Computed values

TiNaF4 (Pbcn), at 300 K | r2SCAN+U | frequency below which heat is carried in 100 nm grains (50%) 70 cm-1 | frequency below which heat is carried in 100 nm grains (90%) 368 cm-1
Co2Na5S4Br (I4mm), at 300 K | r2SCAN | frequency below which heat is carried in 100 nm grains (50%) 55 cm-1 | frequency below which heat is carried in 100 nm grains (90%) 154 cm-1
In3YS6 (P2_1/m), at 600 K | r2SCAN | frequency below which heat is carried in 100 nm grains (50%) 45 cm-1 | frequency below which heat is carried in 100 nm grains (90%) 146 cm-1
RhSbP (P2_1/c), at 600 K | r2SCAN | frequency below which heat is carried in 100 nm grains (50%) 85 cm-1 | frequency below which heat is carried in 100 nm grains (90%) 147 cm-1
Al3Ca3N5 (P-1), at 300 K | r2SCAN | frequency below which heat is carried in 100 nm grains (50%) 99 cm-1 | frequency below which heat is carried in 100 nm grains (90%) 395 cm-1
VCdNaO4 (Cmcm), at 300 K | r2SCAN | frequency below which heat is carried in 100 nm grains (50%) 73 cm-1 | frequency below which heat is carried in 100 nm grains (90%) 342 cm-1
Al2Sn(BO3)2F2 (I41/amd), at 300 K | r2SCAN | frequency below which heat is carried in 100 nm grains (50%) 76 cm-1 | frequency below which heat is carried in 100 nm grains (90%) 286 cm-1
Mn2ZnO6 (P-31m), at 600 K | r2SCAN+U | frequency below which heat is carried in 100 nm grains (50%) 100 cm-1 | frequency below which heat is carried in 100 nm grains (90%) 326 cm-1
ZrNI (R-3m), at 300 K | r2SCAN+rVV10 | frequency below which heat is carried in 100 nm grains (50%) 83 cm-1 | frequency below which heat is carried in 100 nm grains (90%) 164 cm-1
Ba3GdInS6 (R-3c), at 300 K | r2SCAN+rVV10 | frequency below which heat is carried in 100 nm grains (50%) 46 cm-1 | frequency below which heat is carried in 100 nm grains (90%) 149 cm-1
TaSrO3 (Pnma), at 300 K | r2SCAN | frequency below which heat is carried in 100 nm grains (50%) 140 cm-1 | frequency below which heat is carried in 100 nm grains (90%) 376 cm-1
SiSeS (P2_1/c), at 600 K | r2SCAN+rVV10 | frequency below which heat is carried in 100 nm grains (50%) 50 cm-1 | frequency below which heat is carried in 100 nm grains (90%) 373 cm-1
VP2S6 (P1), at 600 K | r2SCAN+rVV10 | frequency below which heat is carried in 100 nm grains (50%) 63 cm-1 | frequency below which heat is carried in 100 nm grains (90%) 122 cm-1
Mg30NiVO32 (P4/mmm), at 300 K | r2SCAN+U | frequency below which heat is carried in 100 nm grains (50%) 177 cm-1 | frequency below which heat is carried in 100 nm grains (90%) 392 cm-1
MnSrP2O7 (P2_1/c), at 600 K | r2SCAN+U | frequency below which heat is carried in 100 nm grains (50%) 56 cm-1 | frequency below which heat is carried in 100 nm grains (90%) 166 cm-1
LaSeF (Pnma), at 300 K | r2SCAN+rVV10 | frequency below which heat is carried in 100 nm grains (50%) 49 cm-1 | frequency below which heat is carried in 100 nm grains (90%) 146 cm-1
CaBa2SeO6 (Fm-3m), at 600 K | r2SCAN | frequency below which heat is carried in 100 nm grains (50%) 83 cm-1 | frequency below which heat is carried in 100 nm grains (90%) 290 cm-1
AlIn2P3 (I-4m2), at 600 K | r2SCAN | frequency below which heat is carried in 100 nm grains (50%) 71 cm-1 | frequency below which heat is carried in 100 nm grains (90%) 176 cm-1
NbS4 (C2/c), at 300 K | r2SCAN+rVV10 | frequency below which heat is carried in 100 nm grains (50%) 76 cm-1 | frequency below which heat is carried in 100 nm grains (90%) 138 cm-1
huntite-type NdGa3B4O12, at 600 K | r2SCAN | frequency below which heat is carried in 100 nm grains (50%) 103 cm-1 | frequency below which heat is carried in 100 nm grains (90%) 294 cm-1
Y2VO8P (I-4m2), at 600 K | r2SCAN | frequency below which heat is carried in 100 nm grains (50%) 89 cm-1 | frequency below which heat is carried in 100 nm grains (90%) 210 cm-1
CdP2 (I4_122), at 600 K | r2SCAN | frequency below which heat is carried in 100 nm grains (50%) 49 cm-1 | frequency below which heat is carried in 100 nm grains (90%) 135 cm-1
ZnMn3F8 (C222), at 300 K | r2SCAN+U | frequency below which heat is carried in 100 nm grains (50%) 57 cm-1 | frequency below which heat is carried in 100 nm grains (90%) 165 cm-1
ZrS (P4/nmm), at 600 K | r2SCAN | frequency below which heat is carried in 100 nm grains (50%) 95 cm-1 | frequency below which heat is carried in 100 nm grains (90%) 253 cm-1
EuMoO4F (P21/c), at 600 K | r2SCAN | frequency below which heat is carried in 100 nm grains (50%) 51 cm-1 | frequency below which heat is carried in 100 nm grains (90%) 754 cm-1
Pd3Ta2S8 (Pbam), at 300 K | r2SCAN | frequency below which heat is carried in 100 nm grains (50%) 72 cm-1 | frequency below which heat is carried in 100 nm grains (90%) 135 cm-1
Lu(SeO3)Cl (Pnma), at 600 K | r2SCAN | frequency below which heat is carried in 100 nm grains (50%) 47 cm-1 | frequency below which heat is carried in 100 nm grains (90%) 186 cm-1
Sn4AuK3 (Pmmn), at 300 K | r2SCAN | frequency below which heat is carried in 100 nm grains (50%) 25 cm-1 | frequency below which heat is carried in 100 nm grains (90%) 58 cm-1
Y3FrF10 (Fm-3m), at 600 K | r2SCAN | frequency below which heat is carried in 100 nm grains (50%) 50 cm-1 | frequency below which heat is carried in 100 nm grains (90%) 192 cm-1
ordered Sc2Se2.5S0.5 (C2/m), at 600 K | r2SCAN | frequency below which heat is carried in 100 nm grains (50%) 58 cm-1 | frequency below which heat is carried in 100 nm grains (90%) 155 cm-1
Mo2WO6 (P4_2/mnm), at 300 K | r2SCAN+U | frequency below which heat is carried in 100 nm grains (50%) 103 cm-1 | frequency below which heat is carried in 100 nm grains (90%) 242 cm-1
BaZn2As2O8 (R-3), at 600 K | r2SCAN | frequency below which heat is carried in 100 nm grains (50%) 54 cm-1 | frequency below which heat is carried in 100 nm grains (90%) 245 cm-1